MnBi$_{2}$Cl$_{8}$ (C2/m, monoclinic)
functional: r2SCAN+U+rVV10
other spins edge below the valence band top: 0.78 eV
other spins edge above the conduction band bottom: 0.03 eV

Ga$_{8}$In$_{6}$Mg (R-3, rhombohedral)
functional: r2SCAN
electrons per atom (filled shells, In 5s): 1.3
band centre from the Fermi level (filled shells, In 5s): -4.51 eV
electrons per atom (filled shells, In 5p): 1.6
band centre from the Fermi level (filled shells, In 5p): -3.90 eV
electrons per atom (filled shells, Ga 4s): 1.2
band centre from the Fermi level (filled shells, Ga 4s): -5.84 eV

CuPdCaSr (Amm2, orthorhombic)
functional: r2SCAN
nearest neighbours (Pd–Cu): 2.58 Å
nearest neighbours (Ca–Cu): 3.02 Å
nearest neighbours (Sr–Pd): 3.17 Å

Ni$_{2}$LaGeP (I4mm, tetragonal)
functional: r2SCAN
states at the Fermi level per eV per atom of its element (La 5d): 0.49
states at the Fermi level per eV per atom of its element (La 4f): 0.083
states at the Fermi level per eV per atom of its element (Ni 3d): 0.55
states at the Fermi level per eV per atom of its element (Ge 4s): 0.038
states at the Fermi level per eV per atom of its element (Ge 4p): 0.37
states at the Fermi level per eV per atom of its element (P 3p): 0.16

Li3PrP2 (P-3m1)
functional: r2SCAN
hole mass (in the ab plane): 1.1 m_e
hole mass (along c): 0.17 m_e

6H-perovskite Ir$_{2}$TiBa$_{3}$O$_{9}$
functional: r2SCAN
remark: metallic, and in good metals electrons carry most of the heat
bulk over shear modulus: 2.28
longitudinal sound speed: 5.42 km/s
transverse sound speed: 2.85 km/s
mean sound speed: 3.18 km/s
Debye temperature: 399 K
minimum lattice thermal conductivity: 1.1 W/(m K)

CaTiTaIr2 (I-4m2)
functional: r2SCAN
mean Bader basin volume (Ca): 13.7 Å³
mean Bader basin volume (Ti): 10.8 Å³
mean Bader basin volume (Ta): 16.4 Å³
mean Bader basin volume (Ir): 29.5 Å³

SrVHO2 (P4/mmm)
functional: r2SCAN
bulk over shear modulus: 1.41
longitudinal sound speed: 7.33 km/s
transverse sound speed: 4.42 km/s
mean sound speed: 4.89 km/s
Debye temperature: 649 K
minimum lattice thermal conductivity: 1.8 W/(m K)

Cu$_{3}$IrLa$_{4}$ (Pmm2, orthorhombic), 193Ir nuclear gamma resonance (NGR) spectrum
functional: r2SCAN
isomer shift against Ir metal (Ir): 2.39 mm/s

NiSbAs (Pmn2$_{1}$, orthorhombic)
functional: r2SCAN
plasma frequency: 4.34 eV
rms Fermi velocity: 5.56 ×10⁵ m/s
resistivity times mean free path: 15.8 ×10⁻¹⁶ Ω m²
lowest plasma frequency: 3.93 eV
highest plasma frequency: 4.89 eV
resistivity times mean free path along best axis: 13.6 ×10⁻¹⁶ Ω m²

C$_{17}$H$_{13}$FN$_{2}$OS (P-1, triclinic)
functional: r2SCAN+rVV10
electron mass (at 5° from [1−10]): 1.0 m_e
electron mass (at 22° from a): 15 m_e

CsHfHTe2 (P21/m)
functional: r2SCAN+rVV10
energy of formation: -0.94 eV per atom

RhTh$_{2}$B$_{10}$ (Pbam, orthorhombic)
functional: r2SCAN
states at the Fermi level per eV per atom of its element (Th 6d): 0.25
states at the Fermi level per eV per atom of its element (Th 5f): 0.27
states at the Fermi level per eV per atom of its element (Rh 4d): 0.29
states at the Fermi level per eV per atom of its element (B 2p): 0.083

ZrNi15Si4 (P4/mmm)
functional: r2SCAN
mean Bader charge (Zr): 1.54 e
mean Bader charge (Ni): -0.22 e
mean Bader charge (Si): 0.43 e

AgPt$_{4}$Ca$_{2}$Si$_{3}$ (P-4m2, tetragonal)
functional: r2SCAN
width of hyperbolic range: 0.00 eV
mean interband ε2 from 800 to 2500 nm: 33

BaLaInS4 (P21/m)
functional: r2SCAN+rVV10
distance to the next valence band: 0.16 eV

BaSrMg2 (P4/mmm)
functional: r2SCAN
remark: metallic, and in good metals electrons carry most of the heat
bulk over shear modulus: 1.58
longitudinal sound speed: 3.41 km/s
transverse sound speed: 2.00 km/s
mean sound speed: 2.22 km/s
Debye temperature: 194 K
minimum lattice thermal conductivity: 0.36 W/(m K)

Ca2LaY (P4mm)
functional: r2SCAN
mean Bader basin volume (Ca): 28.3 Å³
mean Bader basin volume (La): 48.1 Å³
mean Bader basin volume (Y): 51.4 Å³

Ag2Al2Te3Se (C2)
functional: r2SCAN+rVV10
shear modulus: 16.9 GPa
Young's modulus: 45.7 GPa
Poisson ratio: 0.35
density: 5.30 g/cm³
hydrostatic bulk modulus: 52.1 GPa
universal anisotropy index: 0.83

Bi$_{4}$Pd$_{8}$S (Pmm2, orthorhombic)
functional: r2SCAN
resistivity times mean free path along worst axis: 55.5 ×10⁻¹⁶ Ω m²

Ba3La3Ti4NbO18 (R3m)
functional: r2SCAN
calculated band gap: 2.94 eV

AuAg$_{2}$Ba$_{3}$ (Cmmm, orthorhombic)
functional: r2SCAN
interband ε2 (0.5 eV): 6.7
interband ε2 (0.75 eV): 2.5
interband ε2 (1 eV): 2.9
interband ε2 (1.25 eV): 5.0
interband ε2 (1.5 eV): 6.4
interband ε2 (2 eV): 5.3

HfMg$_{4}$Sc$_{5}$ (P4/mmm, tetragonal)
functional: r2SCAN
remark: metallic, and in good metals electrons carry most of the heat
bulk over shear modulus: 1.80
longitudinal sound speed: 5.18 km/s
transverse sound speed: 2.92 km/s
mean sound speed: 3.25 km/s
Debye temperature: 338 K
minimum lattice thermal conductivity: 0.75 W/(m K)

Ga$_{5}$Ni (I4/mcm, tetragonal)
functional: r2SCAN
nearest neighbours (Ni–Ga): 2.40 Å

Ga$_{3}$Zn$_{4}$Y (P4/mmm, tetragonal)
functional: r2SCAN
colour CIELAB (L*): 79
colour CIELAB (a*): -3
colour CIELAB (b*): -2
colour CIELAB (C*): 4

Sn$_{3}$Pt$_{2}$NiSc$_{3}$ (P-62m, hexagonal)
functional: r2SCAN
unscreened plasma energy of free electrons: 3.23 eV
least unscreened plasma energy over polarisations: 1.31 eV
lowest plasmon: 14.12 eV
sunlight absorbed by an opaque piece: 45 %
daylight through a 10 nm film: 22 %
width of hyperbolic range: 0.21 eV

CuPd$_{2}$Hf$_{3}$ (P4/mmm, tetragonal)
functional: r2SCAN
field gradient Vzz (Pd): -2.36 ×10²¹ V/m²
field gradient's asymmetry (Pd): 0.00
quadrupole coupling size (Pd): 37.7 MHz
highest NQR line (Pd): 11.3 MHz
field gradient Vzz (Cu): 2.34 ×10²¹ V/m²
field gradient's asymmetry (Cu): 0.00

W$_{2}$V$_{5}$Nb$_{2}$ (P-1, triclinic)
functional: r2SCAN
states at Fermi level with spin-orbit coupling: 1.03 per eV per atom
cohesive energy with spin-orbit coupling: 5.66 eV/atom

Ca$_{3}$B$_{2}$N$_{4}$ (Pnnm, orthorhombic)
functional: r2SCAN
distance to the next valence band: 0.03 eV

UMg$_{2}$Tl$_{3}$Te$_{6}$ (C2/m, monoclinic)
functional: r2SCAN+rVV10
electrons per atom (filled shells, Tl 6s): 1.9
band centre from the valence band top (filled shells, Tl 6s): -4.63 eV
electrons per atom (filled shells, Tl 6p): 1.1
electrons per atom (filled shells, U 6d): 2.6
electrons per atom (filled shells, U 5f): 2.9
band centre from the valence band top (filled shells, U 5f): -0.74 eV

FeLaO$_{4}$ (I4$_{1}$/amd, tetragonal)
functional: r2SCAN+U
mean spins with what they induce (Fe): 3 μB

Ba2(H2PO3)2(C2O4) (C2/c)
functional: r2SCAN+rVV10 shifted to the HSE06 gap
refractive index at 589 nm (along b): 1.60
refractive index at 589 nm (at 9° from c): 1.68
refractive index at 589 nm (nearly perpendicular to the bc plane): 1.71